Calculated properties

As measured, Zr3N4 (I-43d) has a density of 7.15 g/cm³ (cubic (c-Zr3N4)). We ran r2SCAN on c-Zr3N4 in I-43d and found that its crystal density is 7.03 g/cc, its E_hull (compound itself excluded from the hull) is 61 meV per atom and its E_coh is 6.92 eV per atom.